Computed values

With HSE06+D3(BJ), we obtain for LuH2Cl in R-3m a bulk modulus B0 of 48 GPa.
Calculations on monoclinic Zn₂Pb₃Te₅ in C2/m, no. 12 with PET-OMAD-S (machine-learned potential) yield a bulk modulus B0 of 41 GPa.
With PET-MAD-S 1.6 (machine-learned potential), we obtain for trigonal WAlLuO₆ in P312, no. 149 a bulk modulus B0 of 169 GPa.
Calculations on rhombohedral NbBiSr₂O₆ in R3̄, no. 148 with MACE-MPA-0 (machine-learned potential) yield a bulk modulus B0 of 120 GPa.
With SevenNet-l3i5 (machine-learned potential), we obtain for RuAs4 in P-1 a bulk modulus B0 of 107 GPa.
Calculations on rhombohedral MgBe₃SeTe₃ in R3m, no. 160 with GFN1-xTB (tight binding) yield a bulk modulus B0 of 82 GPa.
Calculations on tetragonal AgLiCl₂ in I4̄2d, no. 122 with SevenNet-l3i5+D3(BJ) (machine-learned potential) yield a bulk modulus B0 of 27 GPa.
Calculations on trigonal Al₂Co₂Si in P3̄m1, no. 164 with DFT (PBEsol) yield a bulk modulus B0 of 172 GPa.
With DFT (PBEsol), we obtain for tetragonal CuSrBr₄ in I4/mcm, no. 140 (remark: doubtful) a bulk modulus B0 of 33 GPa.
With PET-OMat-S (machine-learned potential), we obtain for rhombohedral Al₄GaP₂As₃ in R3m, no. 160 a bulk modulus B0 of 71 GPa.
Calculations on tetragonal AlGa₂In₂Sb₅ in I4̄m2, no. 119 with PET-OMat-S (machine-learned potential) yield a bulk modulus B0 of 41 GPa.
With PET-OMAD-S (machine-learned potential), we obtain for cubic MgSr₃O in Pm3̄m, no. 221 a bulk modulus B0 of 37 GPa.
With PET-OMAD-S (machine-learned potential), we obtain for hexagonal Al₃Ba₂Si in P6̄m2, no. 187 a bulk modulus B0 of 40 GPa.
With PET-OMAD-S (machine-learned potential), we obtain for TiTaNb2 in F-43m a bulk modulus B0 of 141 GPa.
With DFT (PBEsol), we obtain for trigonal PtAgNaH₆ in P312, no. 149 a bulk modulus B0 of 32 GPa.
With HSE06 hybrid DFT, we obtain for ScRuNiIn in F-43m a bulk modulus B0 of 152 GPa.
With DFT (PBEsol), we obtain for MnReGa2Si2 in Imma a bulk modulus B0 of 196 GPa.
Calculations on orthorhombic In₂AlAg₃Pd₃Pt₃ in Cmm2, no. 35 with PET-OMat-S (machine-learned potential) yield a bulk modulus B0 of 131 GPa.
Calculations on triclinic In₂Y₂Se₃S₃ in P1, no. 1 with SevenNet-0 (machine-learned potential) yield a bulk modulus B0 of 53 GPa.
With PET-OMat-S (machine-learned potential), we obtain for Cu2CoCrO4 in C2/m a bulk modulus B0 of 151 GPa.
Calculations on tetragonal AgCs₂I in P4/mmm, no. 123 with SevenNet-l3i5 (machine-learned potential) yield a bulk modulus B0 of 11 GPa.
With MACE-MPA-0 (machine-learned potential), we obtain for triclinic La₃Cs₃Te₂S₄ in P1, no. 1 a bulk modulus B0 of 27 GPa.
With optB88-vdW, we obtain for rhombohedral LiK₂P in R3m, no. 160 (remark: doubtful: it relaxed to a cell whose proportions differ from the given one's by over 8%) a bulk modulus B0 of 15 GPa.
With DFT (PBEsol), we obtain for rhombohedral AlNaSe₂ in R3m, no. 160 a bulk modulus B0 of 50 GPa.